We ran DFT (r2SCAN) on a Co4Rh(10-11) slab [R-3m, #166] (8.8 Å film) and found that its E_vac − EF is 4.58 eV.

We ran HSE12s on a CoTa5(100) slab [C2/m, #12] (14.4 Å film) and found that its E_vac − EF is 4.04 eV.

When a thin (10-10)-oriented layer of V2Nb4C3 (about 9 Å thick ({11-20} on the underlying hexagonal axes), with Hf for the outermost Nb) is calculated with DFT (r2SCAN), the E_vac − EF is 3.16 eV.

We ran DFT (PBEsol) on a Zr2Y2N3(001) slab [C2/m, #12] (11.1 Å film) and found that its E_vac − EF is 3.54 eV.

When a thin (001)-oriented layer of MnYGe (about 14 Å thick (on the ordered crystal's own axes)) is calculated with DFT (PBEsol), the E_vac − EF is 2.96 eV.

When a Ni3PtFeMn(110) slab [P4mm, #99] (7.4 Å film) is calculated with DFT (PBEsol), the E_vac − EF is 4.83 eV.

When the (100) surface of PtAl3 [Pnma] (10.2 Å film) is calculated with DFT (PBEsol), the E_vac − EF is 4.41 eV.

When a Ni5Pt6P(001) slab [Immm, #71] (11.5 Å film) is calculated with BEEF-vdW, the E_vac − EF is 5.45 eV.

When a Co4WTa(10-10) slab [P-3m1, #164] (12.1 Å film) is calculated with DFT (r2SCAN), the E_vac − EF is 4.33 eV.

We ran DFT (PBEsol) on a Pt3HfMg2(10-10) slab [P-3m1, #164] (7.9 Å film) and found that its E_vac − EF is 3.91 eV.

When a Heusler InCu2Nd(110) slab (4.7 Å film) is calculated with TM, the E_vac − EF is 2.87 eV.

We ran DFT (PBEsol) on the Ga_W defect in a sheet of WSeTe (6.25% Ga) and found that its E_vac − EF is 4.73 eV.

We ran WC on a two-dimensional (2D) nanosheet of ordered Zr0.25Ti0.75Te2 and found that its E_vac − EF is 4.98 eV.

When an AlCuPtTi(110) slab [F-43m, #216] (6.5 Å film) is calculated with DFT (r2SCAN), the E_vac − EF is 4.47 eV.

When S substituting for Cl in a sheet of RuTlOCl4 (1 in 16) is calculated with hybrid DFT (HSE06) (remark: doubtful), the E_vac − EF is 6.91 eV.

When a MnCrVTi(110) slab [F-43m, #216] (8.2 Å film) is calculated with r2SCAN-L, the E_vac − EF is 4.58 eV.

When a BiTaTi2(110) slab [P4/mmm, #123] (12.3 Å film) is calculated with DFT (PBEsol), the E_vac − EF is 4.22 eV.

We ran DFT (PBEsol) on a (010) film of La2C2O (about 9 Å thick (on the ordered crystal's own axes), with B for the outermost C) and found that its E_vac − EF is 3.20 eV.

We ran r2SCAN+SOC on a SnAg5(100) slab [C2/m, #12] (9.5 Å film) and found that its E_vac − EF is 4.48 eV.

We ran DFT (PBEsol) on the (10-10) surface of Ta2Fe3Ga [P63/mmc] (12.5 Å film) and found that its E_vac − EF is 4.44 eV.

We ran DFT (LDA) on the (010) surface of Rh3Co7 [Amm2] (12.8 Å film) and found that its E_vac − EF is 4.40 eV.

We ran hybrid DFT (HSE06) on the (110) surface of HfTiNbSi6 [Imm2] (4.6 Å film) and found that its E_vac − EF is 3.97 eV.

When an AlRu4Ta2Ti(110) slab [P4/mmm, #123] (10.9 Å film) is calculated with HSEsol, the E_vac − EF is 4.69 eV.

We ran HSEsol on a (101) film of Ti4SiBi2 (about 9 Å thick (on the ordered crystal's own axes), with Zr for the outermost Ti) and found that its E_vac − EF is 3.53 eV.